trigonal Sn4TeS3Se4 in #156 was studied in optB86b-vdW, where its hole mass (harmonic mean over directions) equals 0.632 m_e.

Within r²SCAN, monoclinic PtPdGeSi(001) in #11 (12.2 Å thin film) is found to have a density of states within about 0.2 eV of the Fermi level of 0.302 states/eV per atom.

Within GGA-PBEsol, hexagonal YSc(11-20) in #187 (10.3 Å thin film) is found to have a theoretical band gap of 0.0 eV.

tetragonal GaAl2N2As(100) in #119 (6.8 Å thin film) was studied in LDA, where its theoretical band gap equals 0.0 eV.

Within RPBE, hexagonal FeRu3(0001) in #194 (6.2 Å thin film) (remark: doubtful) is found to have a density of states within about 0.2 eV of the Fermi level of 1.143 states/eV per atom.

tetragonal TiNiSi2 in #123 was studied in r²SCAN+rVV10, where its density of states within about 0.4 eV of the Fermi level equals 0.487 states/eV per atom.

Within GGA-PBEsol, trigonal SnO2(0001) in #152 (12.8 Å thin film) (remark: doubtful: it includes the strain energy of another functional's geometry) is found to have a surface energy of 0.2 J/m2.

trigonal BaCd2P2 in #164 was studied in RPBE (remark: doubtful: it includes the strain energy of another functional's geometry), where its formation energy equals -0.6 eV/atom.

Within r²SCAN, the (110) surface of TaReS2Te2 in Imm2 (15.3 Å film) (remark: doubtful: it includes the strain energy of another functional's geometry) is found to have a surface energy of 0.5 J/m2.

Ba3Sr2Al9 in R3m was studied in PET-MAD-S 1.6 (machine-learned potential), where its shear modulus (Hill average) equals 29.24 GPa, its Young's modulus (Hill average) equals 70.34 GPa, its highest zone-centre vibration of the computed cell equals 310.0 cm⁻¹ and its energy of mixing from Sr5Al9 and Ba5Al9 in the R-3m structure equals 19.51 meV/atom.

Within WC, Sn substituting for Mg in Ca2Mg3In in R-3m (1 in 12) is found to have a density of states within about 0.4 eV of the Fermi level of 0.570 states/eV per atom.

Within PET-MAD-S 1.6 (machine-learned potential), rhombohedral CdZrN2(10-10) in #166 (3.8 Å thin film) is found to have a surface energy of 1.6 J/m2.

Within GGA-PBE, a neutral bismuth interstitial in tetragonal LuBi2O4Cl in #123 (32-atom host supercell) (remark: doubtful) is found to have a theoretical widest gap near the Fermi level of 0.323 eV.

A nanosheet of hexagonal BAs in #187 (2 ML) was studied in HSE06@PBE, where its ionization energy equals 5.2 eV.

orthorhombic Mg6SiGe2(100) in #71 (9.1 Å thin film) was studied in GGA-PBE, where its ionization energy equals 3.8 eV.

LaYAl2O6 in P4/mmm was studied in GGA-PBE, where its volume equals 11 Å³/atom.

orthorhombic ZrTiC2 in #59 was studied in GGA-PBE, where its density of states within about 0.2 eV of the Fermi level equals 0.152 states/eV per atom.

Tin replacing indium in tetragonal InHF2 in #123 (1 out of 8) was studied in GGA-PBE, where its lattice constant a equals 4.266 Å, its lattice constant c equals 3.742 Å, its mean distance from the doped site to its 2 nearest neighbours equals 1.789 Å and its change in volume per atom equals 1.869 %.

Within GGA-PBE, orthorhombic Ti2N2O(110) in #36 (5.1 Å thin film) (remark: doubtful: it includes the strain energy of another functional's geometry) is found to have a surface energy of 1.1 J/m2.

Within r²SCAN, As substituting for Se in a sheet of FeSe (12.5% As) (remark: doubtful) is found to have a work function of 4.6 eV.

Within PET-MAD-S 1.6 (machine-learned potential), a neutral Ge-on-Si antisite in SnSiGe2 in R3m (28-atom cell, from the pure elements) is found to have a formation energy of -0.1 eV.

Within GGA-PBE, chlorine replacing sulfur (site 3 of 4) in a sheet of Mo3S4Se2 (1 out of 12) (remark: doubtful) is found to have an ionization energy of 4.1 eV.

Within HSE06@PBE, monoclinic YLuCl6 in #5 is found to have a theoretical band gap of 6.2 eV.

Ta substituting for W in NbWSe2Te2 in P-6m2 (1 in 4) was studied in r²SCAN+rVV10 (remark: doubtful), where its density of states within about 0.4 eV of the Fermi level equals 0.519 states/eV per atom.